Computed values

NaGaSi2Te6 in I4/mcm by PBEsol -> magnetic moment 0.0 Bohr magnetons per atom